DFT results

Within r2SCAN meta-GGA, Nb₂Rh₂InSb (I4̄2d, No. 122) is found to have a hole eff. mass (directional harmonic avg.) of 0.294 m_e.